Within r²SCAN+rVV10, BaMnP2S8 in P-3 is found to have an average volume per atom of 21.0 Å³ per atom.
Within DFT-PBEsol, La3ZnCd2Ga9 in F222 (remark: doubtful: it relaxed to a cell whose proportions differ from the given one's by over 8%) is found to have an average volume per atom of 20.3 Å³ per atom.